Simulation summary

compound, case, method, effective number of nearest neighbors of Ga, average bond length of Ga [Å], effective number of nearest neighbors of Zr, average bond length of Zr [Å], effective number of nearest neighbors of O, average bond length of O [Å]
antipolar orthorhombic (Pbca) ZrO2 with Ga on 12.5% of the cation sites and compensating vacancies on 3.12% of the O sites, "clamped to the polar phase's (111) plane at 0% biaxial strain, in its own lowest orientation, one quasi-random Zr28Ga4O62 cell", r2SCAN+rVV10, 5.6, 2.018, 6.6, 2.142, 3.3, 2.125